compound & symmetry & case & experiment & theory & remark & result \\
\hline
Mn3GaN & P4/mmm & on the lattice of Mn3NiN & - & DFT-PBEsol & - & computed Eg 0.0 eV \\
In3NPAs & Imm2 & - & - & AM05 & - & computed Eg 0.0 eV \\
TmLi2In & Fm-3m & on the lattice of TmAu2In & - & DFT-PBEsol & - & elastic stiffness coefficient c12 23.17 GPa; elastic stiffness coefficient c44 33.00 GPa; max. atomic spin moment ms 1.354 μ_B; Poisson's ratio (Voigt–Reuss–Hill average) 0.207; longitudinal sound speed in the polycrystalline material 3.301 km s⁻¹; shear sound speed (polycrystalline) 2.006 km s⁻¹ \\
Mn6InSn & P-6m2 & - & - & DFT-PBE & not the ground state & cell volume per atom 14 Å³/atom \\
19H-SiC & - & +0.75% biaxial strain in the (11-20) plane & - & Tersoff (force field) & - & ΔE vs. the undeformed cell 1.928 meV atom⁻¹; average of the two in-plane principal stresses (tension taken as positive) 4.155 GPa \\
CoFe3B2 & Fmm2 & - & - & DFT-PBEsol & - & heat of formation -0.4 eV per atom \\
Hf3ZrN4 & I4/mmm & +1.2% biaxial strain in the (110) plane & - & DFT-PBE & - & computed Eg 0.0 eV \\
Mg2Mn3AlSe8 & R-3m & - & - & MACE-MPA-0 (machine-learned potential) & - & bulk modulus K 59 GPa \\
Mo2W2S5Se3 & - & two-dimensional (2D) nanosheet, +3.6% uniaxial strain in its plane, at right angles to a shortest lattice vector & - & HSE06@PBE & - & computed minimum direct band gap 1.932 eV \\
InGaCr4C2 & P-6m2 & on the lattice of Cr4GaAlC2 & - & RPBE & - & computed Eg 0.0 eV \\
CrAgSeTe & R3m & -1.5% biaxial strain in the (0001) plane & - & DFT-PBEsol & - & (0001) out-of-plane strain 2.378 % \\
vacancy-ordered double perovskite SnCs2Cl6 & - & - & band gap = 3.9 eV (vacancy-ordered double perovskite) & DFT-HSE06 & - & computed minimum direct band gap 3.978 eV \\